| compound | space group | system | method | remark | result |
|---|---|---|---|---|---|
| HgCdS2 | Cm | - | HSE | - | volumetric mass density 6.066 g cm⁻³; mean NN distance 2.555 Å; unit-cell edge length a 13.87 Å; b lattice parameter 4.182 Å; c-axis lattice parameter 7.231 Å; β (conventional cell) 100.0 deg |
| AuCu2S2 | I4/mmm | - | PET-OMat-S (machine-learned potential) | - | atomic volume 18 Å³/atom |
| Zr2HfTiSi4 | Pm | 1 + 1 superlattice | LAK | doubtful: it includes the strain energy of another functional's geometry | formation energy from the elements -0.8 eV atom⁻¹ |
| PdPtSe4 | P21/c | superlattice period 1 + 1 | WC | - | density of states within about 0.4 eV of the Fermi energy 0.580 states/eV per atom |